DFT results

| Compound | Symmetry | Case | Method | Calculated smallest direct gap [eV] |
|---|---|---|---|---|
| HfO8SiTiZr | P2 | biaxially strained by -2% in the (100) plane | DFT-PBE | 2.667 |